DFT results

Within r2SCAN, a neutral In-on-Ba antisite defect in Ba2Pd3In (R-3m) (supercell size: 24 atoms) is found to have a density of states within about 0.4 eV of the Fermi energy of 0.478 states/eV per atom.

Within r2SCAN, a neutral Ta-on-Zr antisite defect in a sheet of Zr2TaS6 (supercell size: 27 atoms) (remark: doubtful: the cells may differ in a second way, such as a distortion that only some of them made, so their differences needn't come from the stated change) is found to have a density of states within about 0.4 eV of the Fermi energy of 0.276 states/eV per atom.

Within PBEsol, a Hf dopant on a Ta site (4-fold site) in Ta5B2Ge (Fmmm) (sublattice concentration 1/20) is found to have a density of states within about 0.4 eV of the Fermi energy of 0.389 states/eV per atom.

NiPdAuZn (Pmmm) was studied in HSE06 (remark: doubtful: the cell isn't fully relaxed), where its density of states within about 0.4 eV of the Fermi energy equals 0.197 states/eV per atom, its near-E_F spin polarization equals -7.38 %, its Hill-averaged shear modulus G_H equals 56.72 GPa, its VRH-averaged elastic modulus E equals 150.1 GPa, its maximum site-projected spin moment equals 0.989 μ_B and its enthalpy of mixing ΔH_mix from the P4/mmm end members Ni2AuZn and Pd2AuZn equals -135.3 meV atom⁻¹.

Within HSE06, a neutral Zn-on-Sc antisite in Mg4ScZn5 (P4/mmm) (40-atom cell) is found to have a density of states within about 0.4 eV of the Fermi energy of 0.307 states/eV per atom.

Within mBEEF, Ge2SbSe3 (P-1) is found to have a density of states within about 0.4 eV of the Fermi energy of 0.206 states/eV per atom.

Within r2SCAN, the neutral Sc self-interstitial in ScCuIn (P63/mmc) (supercell size: 36 atoms) is found to have a density of states within about 0.4 eV of the Fermi energy of 0.622 states/eV per atom.

The neutral Pt self-interstitial in Pt2NiCuAl6 (P3m1) (supercell size: 30 atoms) was studied in r2SCAN+SOC, where its density of states within about 0.4 eV of the Fermi energy equals 0.203 states/eV per atom.

Within LDA, Ni substituting for Nb in A15 Nb3Si (Pm-3n) (1 in 24) is found to have a density of states within about 0.4 eV of the Fermi energy of 0.916 states/eV per atom.

Ta2RuPt (I4/mmm) was studied in mBEEF, where its density of states within about 0.4 eV of the Fermi energy equals 0.709 states/eV per atom.

A Fe dopant on a Rh site in RhAuSn2 (P-3m1) (sublattice concentration 1/9) was studied in r2SCAN, where its density of states within about 0.4 eV of the Fermi energy equals 0.440 states/eV per atom, its near-E_F spin polarization equals -1.09 % and its maximum site-projected spin moment equals 2.607 μ_B.

SrMgPdAg (R3m) was studied in HSE06, where its density of states within about 0.4 eV of the Fermi energy equals 0.333 states/eV per atom.